DFT results

Q: What does r²SCAN give for GaAgCu [P4/nmm]?
A: The nearest neighbours (Cu–Cu) is 2.51 Å, the nearest neighbours (Cu–Ga) is 2.54 Å and the nearest neighbours (Ag–Ga) is 2.80 Å.

Task: estimate the r²SCAN result for SnCuMg [P-62m].
Answer: nearest neighbours (Cu–Sn) 2.65 Å and nearest neighbours (Mg–Cu) 2.81 Å

Q: What does r²SCAN give for Zn6Nb2Ti [P6/mmm]?
A: The nearest neighbours (Zn–Zn) is 2.42 Å, the nearest neighbours (Ti–Zn) is 2.84 Å and the nearest neighbours (Nb–Zn) is 2.85 Å.

Q: What does r²SCAN give for AmAl4Pr3O12 [C2]?
A: The nearest neighbours (Al–O) is 1.89 Å, the nearest neighbours (Am–O) is 2.40 Å and the nearest neighbours (Pr–O) is 2.42 Å.

Task: estimate the r²SCAN+rVV10 result for C16H10Cu3N7S3 [P1].
Answer: nearest neighbours (N–H) 1.02 Å, nearest neighbours (C–H) 1.08 Å, nearest neighbours (C–N) 1.17 Å, nearest neighbours (N–N) 1.34 Å, nearest neighbours (C–C) 1.38 Å and nearest neighbours (C–S) 1.64 Å

Task: estimate the r²SCAN result for Ga5Ca3 [Cmcm].
Answer: nearest neighbours (Ga–Ga) 2.62 Å and nearest neighbours (Ca–Ga) 3.09 Å

Q: What does r²SCAN+rVV10 give for SnMnCu2Te3S [Cm]?
A: The nearest neighbours (Cu–S) is 2.27 Å, the nearest neighbours (Mn–S) is 2.40 Å, the nearest neighbours (Sn–S) is 2.51 Å and the nearest neighbours (Cu–Te) is 2.57 Å.

Task: estimate the r²SCAN result for PuLa3Cs4O8 [R-3m].
Answer: nearest neighbours (Pu–O) 2.42 Å, nearest neighbours (La–O) 2.46 Å and nearest neighbours (Cs–O) 3.12 Å

Task: estimate the r²SCAN+rVV10 result for NiCa3Ba [Pmn2_1].
Answer: nearest neighbours (Ca–Ni) 2.70 Å and nearest neighbours (Ba–Ni) 2.88 Å

Q: What does r²SCAN+rVV10 give for K3CeZr2Se6 [C2/m]?
A: The nearest neighbours (Zr–Se) is 2.74 Å, the nearest neighbours (Ce–Se) is 2.93 Å and the nearest neighbours (K–Se) is 3.15 Å.

Task: estimate the r²SCAN+U+rVV10 result for CrTl3Br6 [P2_1/c].
Answer: nearest neighbours (Cr–Br) 2.52 Å and nearest neighbours (Tl–Br) 3.18 Å

Task: estimate the r²SCAN+rVV10 result for PaFr2Te3 [C2/m].
Answer: nearest neighbours (Pa–Te) 3.13 Å and nearest neighbours (Fr–Te) 3.65 Å

Task: estimate the r²SCAN result for Co4Ca3P4 [I-43m].
Answer: nearest neighbours (Co–P) 2.18 Å and nearest neighbours (Ca–P) 2.85 Å

Task: estimate the r²SCAN result for GaNb2N [P6_3/mmc].
Answer: nearest neighbours (Nb–N) 2.20 Å and nearest neighbours (Nb–Ga) 2.81 Å

Q: What does r²SCAN+U give for NpMnBaO5 [C2/c]?
A: The nearest neighbours (Mn–O) is 2.02 Å, the nearest neighbours (Np–O) is 2.03 Å and the nearest neighbours (Ba–O) is 2.64 Å.

Task: estimate the r²SCAN+U result for CuPdGaO4 [Imma].
Answer: nearest neighbours (Ga–O) 1.98 Å, nearest neighbours (Cu–O) 2.02 Å and nearest neighbours (Pd–O) 2.03 Å